First-principles data

formula; symmetry; case; theory; remark; density of states within about 0.2 eV of the Fermi level [states/eV per atom]
Hf4RuZn3; P4/mmm; (110) surface, 11.5 Å film; HSE06; -; 0.553
Ga2 Sn1 Sr1 Zn1(1 0 0) slab; Imm2, no. 44; 8.9 Å film; PBEsol+D3(BJ); doubtful; 0.365